DFT results

Crystal & Symmetry & Case & Method & Result \\
\hline
rhombohedral Sc$_{4}$Zn$_{3}$Al(11$\bar{2}$0) surface & R$\bar{3}$m, #166 & 11.7 Å thick film & DFT-r2SCAN & average nearest-neighbor distance ⟨d$_{NN}$⟩ 2.844 Å; slab thickness between the outermost nuclei 9.705 Å; shortest nearest-neighbor distance 2.767 Å \\
BiIn2SbTe6 & Pm & sheet, 1 layer & r²SCAN+D3(BJ) & average nearest-neighbor distance ⟨d$_{NN}$⟩ 2.966 Å; vertical distance between the top and bottom atoms 7.189 Å; unit-cell parameter a 4.291 Å; lattice parameter b 7.417 Å \\
tetragonal Co$_{8}$Al(101) surface & I4/mmm, #139 & 9.4 Å thick film & DFT-r2SCAN & average nearest-neighbor distance ⟨d$_{NN}$⟩ 2.388 Å; slab thickness between the outermost nuclei 8.262 Å; shortest nearest-neighbor distance 2.343 Å \\
La5In3 & I4/mcm & (100) surface, 12.7 Å film & DFT-r2SCAN & average nearest-neighbor distance ⟨d$_{NN}$⟩ 3.239 Å; slab thickness between the outermost nuclei 11.45 Å; shortest nearest-neighbor distance 3.103 Å \\
tetragonal Cs$_{4}$CrTe$_{4}$(110) surface & I$\bar{4}$2m, #121 & 5.3 Å thick film & DFT-r2SCAN & average nearest-neighbor distance ⟨d$_{NN}$⟩ 3.133 Å; slab thickness between the outermost nuclei 4.561 Å; shortest nearest-neighbor distance 2.559 Å \\
monoclinic MoReS$_{2}$Se$_{2}$ & Pm, #6 & ultrathin sheet, layer count 2 & r²SCAN+D3(BJ) & average nearest-neighbor distance ⟨d$_{NN}$⟩ 2.422 Å; vertical distance between the top and bottom atoms 9.830 Å; mean interlayer d-spacing 6.404 Å \\
rhombohedral Sc$_{4}$Au$_{3}$Sn(10$\bar{1}$0) surface & R$\bar{3}$m, #166 & 6.9 Å thick film & DFT-r2SCAN & average nearest-neighbor distance ⟨d$_{NN}$⟩ 2.799 Å; slab thickness between the outermost nuclei 5.415 Å; shortest nearest-neighbor distance 2.721 Å \\
monoclinic Ca$_{2}$PtAu(110) surface & P2$_{1}$/m, #11 & 10.2 Å thick film & DFT-r2SCAN & average nearest-neighbor distance ⟨d$_{NN}$⟩ 2.864 Å; slab thickness between the outermost nuclei 9.790 Å; shortest nearest-neighbor distance 2.773 Å \\
tetragonal Ir$_{2}$PdGa$_{3}$(110) surface & P4/mmm, #123 & 4.1 Å thick film & DFT-r2SCAN & average nearest-neighbor distance ⟨d$_{NN}$⟩ 2.600 Å; slab thickness between the outermost nuclei 2.482 Å; shortest nearest-neighbor distance 2.570 Å \\
cubic Ba$_{2}$LaRhO$_{6}$(110) surface & Fm$\bar{3}$m, #225 & 9.0 Å thick film & DFT-r2SCAN & average nearest-neighbor distance ⟨d$_{NN}$⟩ 2.157 Å; slab thickness between the outermost nuclei 8.401 Å; shortest nearest-neighbor distance 1.842 Å \\
cubic WN(110) surface & Pm$\bar{3}$m, #221 & 3.9 Å thick film & DFT-r2SCAN & average nearest-neighbor distance ⟨d$_{NN}$⟩ 1.924 Å; slab thickness between the outermost nuclei 2.586 Å; shortest nearest-neighbor distance 1.906 Å \\
monoclinic Zr$_{3}$Se$_{4}$(110) surface & C2/m, #12 & 10.4 Å thick film & DFT-r2SCAN & average nearest-neighbor distance ⟨d$_{NN}$⟩ 2.637 Å; slab thickness between the outermost nuclei 9.905 Å; shortest nearest-neighbor distance 2.562 Å \\